With transition-state theory on PBEsol, we obtain for Sn/Pd(111) (single adatom, B step, triangular microfacet) (remark: the same calculation in r2SCAN+rVV10 missed its lab check on barriers; the program warned about an electronic state) a terrace diffusion hop rate per path at 25 °C of 1e+10 s⁻¹ and a terrace diffusion hop rate per path at 100 °C of 2.9e+10 s⁻¹. Calculations on a single Co adatom at an A step (with a square microfacet) of Au(111) with transition-state theory on PBEsol with r²SCAN+rVV10's prefactor (remark: the same calculation in r2SCAN+rVV10 missed its lab check on barriers; only a scale, as the barrier is under 3 kT) yield a terrace diffusion hop rate per path at 250 °C of 1.5e+11 s⁻¹ and a terrace diffusion hop rate per path at 400 °C of 2.5e+11 s⁻¹. Calculations on Ni/Ir(100), single adatom at a close-packed step with transition-state theory on RPBE with r²SCAN+rVV10's prefactor (remark: the same calculation in r2SCAN+rVV10 missed its lab check on barriers; functionals disagree on its spin) yield a terrace diffusion hop rate per path at 25 °C of 0.29 s⁻¹, a terrace diffusion hop rate per path at 100 °C of 130 s⁻¹, a terrace diffusion hop rate per path at 250 °C of 130000 s⁻¹ and a terrace diffusion hop rate per path at 400 °C of 5.9e+06 s⁻¹. With transition-state theory on RPBE with PBEsol's prefactor, we obtain for a single Au adatom at an A step (with a square microfacet) of Pt(111) (remark: the same calculation in r2SCAN+rVV10 missed its lab check on barriers) a terrace diffusion hop rate per path at 25 °C of 5e+09 s⁻¹, a terrace diffusion hop rate per path at 100 °C of 1.5e+10 s⁻¹ and a terrace diffusion hop rate per path at 250 °C of 5.6e+10 s⁻¹.